{"compound": "cubic LaYInAl", "space_group": "F4̄3m", "method": "DFT (r2SCAN)", "volume-specific absorption cross-section σ_abs/V of a small sphere in H₂O (400–700 nm) [μm²/μm³]": 14, "volume-specific absorption cross-section σ_abs/V of a small sphere in H₂O (700–1350 nm) [μm²/μm³]": 3.2}